DFT results

With r2SCAN+U, we obtain for Fe2Si2O7 (Aea2) a net moment of 0.0 μB/atom. With DFT-r2SCAN, we obtain for Sr7P2O4 (I4/mmm) a net moment of 0.0 μB/atom. Calculations on Ag2HfGeO5 (P2_1/c) with DFT-r2SCAN yield a net moment of 0.0 μB/atom. Calculations on YMn4Al8 (I4/mmm) with DFT-r2SCAN yield a net moment of 0.0 μB/atom.